DFT results

We ran PBEsol on r2SCAN geometries on dissolved Fe in W2C [P-31m] (rich limits set by the pure elements or spontaneous vacancies, ignoring other compounds) (remark: the same calculation in r2SCAN missed its lab check) and found that its activation energy for W-vacancy-mediated diffusion at equilibrium under W-rich conditions, referenced to the most stable site is 4.36 eV and its C-rich equilibrium activation enthalpy of diffusion via V_W, with its most stable site as the zero of energy is 4.25 eV.